When the (100) surface of Sc3Se4 in C2/m (ending in half a plane of Sc over 2 Se) is calculated with r²SCAN, the mean of the two principal surface stresses (tension positive) is -0.4 N/m.
We ran r²SCAN on the (100) surface of Ti3Mn2In in P4/mmm (ending in half a plane of Ti over Mn2In) and found that its mean of the two principal surface stresses (tension positive) is 2.7 N/m.